We ran the study of a defect (r²SCAN+rVV10, against HSE06's band edges) on the point defect P<sub>S</sub> in AlCdMgLiS<sub>4</sub> (space group Pc) and found that its mid-gap defect formation energy in the most favourable chemical-potential limit is 1.70 eV.